{"compound": "TaNbW5Mo", "space_group": "R3m", "method": "LAK", "density of states within about 0.4 eV of the Fermi level [states/eV per atom]": 0.401}
{"compound": "SnSiGe2", "space_group": "R3m", "system": "C substituting for Ge (next to 1 Si and 3 Sn), 25% C", "method": "PBE", "density of states within about 0.4 eV of the Fermi level [states/eV per atom]": 0.111}
{"compound": "CoAl7", "space_group": "P-1", "system": "nickel substituting for cobalt (Ni_Co), substitution level 1/4", "method": "PBEsol", "density of states within about 0.4 eV of the Fermi level [states/eV per atom]": 0.442}
{"compound": "HfTa2C3", "space_group": "Immm", "system": "boron substituting for carbon (B_C) (site 2 of 2), doped with 16.7% boron", "method": "vdW-DF-C09", "density of states within about 0.4 eV of the Fermi level [states/eV per atom]": 0.272}
{"compound": "L12 PtAu3", "space_group": "Pm-3m", "method": "PBEsol", "remark": "doubtful", "density of states within about 0.4 eV of the Fermi level [states/eV per atom]": 0.439, "energy of mixing from Pt and Au in the Fm-3m structure [meV/atom]": 41.93}
{"compound": "NbS2", "space_group": "P63/mmc", "system": "bismuth substituting for niobium (Bi_Nb), substitution level 1/8", "method": "GFN1-xTB (tight binding)", "remark": "doubtful: it relaxed to a cell whose proportions differ from the given one's by over 8%", "density of states within about 0.4 eV of the Fermi level [states/eV per atom]": 0.906}
{"compound": "GeSi9C2", "space_group": "Cm", "method": "r2SCAN+SOC", "density of states within about 0.4 eV of the Fermi level [states/eV per atom]": 0.087}
{"compound": "VWN2", "space_group": "Imm2", "system": "neutral missing nitrogen atom (Va_N), supercell of 32 atoms", "method": "r2SCAN+SOC", "density of states within about 0.4 eV of the Fermi level [states/eV per atom]": 0.408}